Calculated properties

Q: What does PET-MAD give for a (101̄0) slab of CaNi₃Zn₂ intermetallic in P6/mmm?
A: The ETS for NH₃ dissociation (relaxed and evaluated with an ML potential) is -0.34 eV, the non-dissociative NH₃ adsorption energy for structures optimised and evaluated with a machine-learning interatomic potential is -0.78 eV and the co-adsorption energy of neighbouring NH₃ fragments from a machine-learning interatomic potential at its own optimised geometries is -2.03 eV.

Q: What does r²SCAN+rVV10 give for K₂B₃ON₃ in P321?
A: The D_calc is 2.13 g/cc and the crystal binding energy relative to isolated atoms is 5.51 eV/atom.